First-principles data

[r²SCAN+rVV10] C12H11ClN2O (P21): bulk modulus = 9.0 GPa
[r²SCAN] tetragonal Ca5PdPt4 (P4/mmm, no. 123): V/N = 20.9 Å³ per atom
[r²SCAN+U] monoclinic CeZnB5O10 (P21/c, no. 14): energy separation between the spin-up and spin-down valence band maxima = 2.58 eV, opposite-spin conduction band edge above the CBM = 0.85 eV
[r²SCAN+rVV10] Ba2CeGaS5 (Cmc21): electron effective mass mn* (density of states) = 0.82 m_e, NC (300 K) = 1.9e+19 cm⁻³, splitting between the lowest CB and the next like-spin CB = 0.24 eV, density of states effective mass of holes = 22 m_e, effective density of states in the valence band at 300 K = 2.5e+21 cm⁻³, energy separation to the next valence band of the same spin = 0.00 eV
[r²SCAN] tetragonal Ni12GaSb3 (P4/mmm, no. 123): nearest-neighbour bond length d(Ni–Ga) = 2.50 Å, Ni–Ni nearest-neighbor distance = 2.50 Å, nearest-neighbour bond length d(Ni–Sb) = 2.58 Å
[HSE] monoclinic CoAl2F9 (C2/m, no. 12): highest Co on-site moment magnitude within atom-centered spheres = 3.26 μ_B
[r²SCAN] tetragonal Ti4CrTc5 (P4/mmm, no. 123): spontaneous magnetization = 0.001 T, degree of spin polarisation at the Fermi energy = 1 %
[r²SCAN+rVV10] trigonal SrPa2Se6 (P-31m, no. 162): energy offset between the first and second valence bands = 0.00 eV